First-principles data

| Crystal | Symmetry | System | Theory | Surface energy [J/m²] |
|---|---|---|---|---|
| Fe32AsS31 | P4mm, #99 | (100) facet | r²SCAN | 0.82 |
| MnCoAl | P4mm | (103) surface | r²SCAN | 2.09 |